Calculated properties

At the r2SCAN+rVV10 level, tetragonal (P42/nmc) HfO2 with Ca on 6.25% of the cation sites and compensating vacancies on 3.12% of the O sites (clamped to the polar phase's (001) plane at 0% biaxial strain, in its own lowest orientation, one quasi-random Hf30Ca2O62 cell) (remark: this method missed its lab check; the tetragonal cell is distorted, and is tetragonal only on average) shows a mean static dielectric constant at fixed strain of 25.7, an ε⊥ at constant strain (4-fold axis in-plane) of 26.8, an ε_min^S (static, smallest principal value) of 22.4, an intermediate principal low-frequency dielectric constant at constant strain, ionic plus electronic of 26.3 and a highest principal static relative permittivity at constant strain of 28.6. At the LDA level, tetragonal (P42/nmc) HfO2 with Lu on 18.8% of the cation sites and compensating vacancies on 4.69% of the O sites (stress-free, one quasi-random Hf26Lu6O61 cell) (remark: the same calculation in r2SCAN+rVV10 missed its lab check; the tetragonal cell is distorted, and is tetragonal only on average; nearer to cubic than to tetragonal) shows a mean static dielectric constant at fixed strain of 26.8, an ε_min^S (static, smallest principal value) of 24.9, an intermediate principal low-frequency dielectric constant at constant strain, ionic plus electronic of 25.7 and a highest principal static relative permittivity at constant strain of 29.7. At the r²SCAN level, polar orthorhombic (Pca21) HfO2 with La on 6.25% of the cation sites and compensating vacancies on 1.56% of the O sites ((111) film at -3% biaxial strain, one quasi-random Hf30La2O63 cell) (remark: not checked against measurements) shows a mean static dielectric constant at fixed strain of 22.3, a static dielectric constant normal to the film at fixed strain of 25.1, a tr(ε∞)/3 of 4.68, a long-axis (a) static dielectric constant, strain-clamped of 19.2, a static relative permittivity εr along the b axis at constant strain of 22.9 and a polar-axis (c) static dielectric constant, strain-clamped of 24.7. According to r²SCAN, Ti-doped m-Hf0.5Zr0.5O2 (P21/c), 6.25 cat% Ti (Hf15Zr15Ti2O64 SQS supercell, one configuration, matched to the polar phase's (001) plane at +3% biaxial strain, own lowest-energy orientation) (remark: not checked against measurements) has a mean static dielectric constant at fixed strain of 20.8, an εzz(0) at fixed strain, z along the film normal, long and twofold axes perpendicular to z of 23.5, a tr(ε∞)/3 of 4.79, an ε_min^S (static, smallest principal value) of 16.9, an intermediate principal low-frequency dielectric constant at constant strain, ionic plus electronic of 21.7 and a highest principal static relative permittivity at constant strain of 23.8. At the LDA level, rutile TiO2 with 1 Zr for Ti in 8 formula units ((110) film clamped to the lattice of SnO2, space group Cm, the ideal rutile cell's axes a ≤ b, single domain at 0 K and fixed strain) (remark: the same calculation in r2SCAN+rVV10 missed its lab check; functionals give different space groups; for one orientation of the dopants; the cell is polar, so this may be a frozen ferroelectric's response; undoped rutile TiO2 comes out much too soft) shows an orientationally averaged static dielectric constant of 125, a static out-of-plane permittivity of 95.5, a static dielectric constant along a of 83.0, a total (electronic + ionic) dielectric constant along b of 83.0 and an εc(0) of 209. According to r²SCAN, Cr-doped m-Hf0.5Zr0.5O2 (P21/c), 12.5 cat% Cr, with 3.12% compensating O vacancies (relaxed lattice parameters and positions (zero stress), one Hf14Zr14Cr4O62 SQS, no configurational averaging) has a mean static dielectric constant at fixed strain of 18.1, an ε_min^S (static, smallest principal value) of 15.3, an intermediate principal low-frequency dielectric constant at constant strain, ionic plus electronic of 18.7 and a highest principal static relative permittivity at constant strain of 20.3. According to r²SCAN, Y,Ta-codoped polar orthorhombic HfO2 (Pca2₁) with 3.12% Y and 3.12% Ta on the cation sites (relaxed lattice parameters and positions (zero stress), one Hf30YTaO64 SQS, no configurational averaging) has a mean static dielectric constant at fixed strain of 22.0, a long-axis (a) static dielectric constant, strain-clamped of 19.5, a static relative permittivity εr along the b axis at constant strain of 24.1 and a polar-axis (c) static dielectric constant, strain-clamped of 22.4. According to GGA-PBEsol, perovskite SrTiO3:Ba (3 Ba_Sr per 4 f.u.) (lowest arrangement found, (111) film at +2% biaxial strain, space group Pm, pseudocubic axes a ≤ b ≤ c, single domain at 0 K and fixed strain) (remark: the same calculation in r2SCAN+rVV10 missed its lab check; for one orientation of the dopants; the cell is polar, so this may be a frozen ferroelectric's response; omits the quantum motion that keeps real SrTiO3 non-polar) has an orientationally averaged static dielectric constant of 47.5, a static out-of-plane permittivity of 45.7, a static dielectric constant along a of 44.4, a total (electronic + ionic) dielectric constant along b of 49.0 and an εc(0) of 49.0.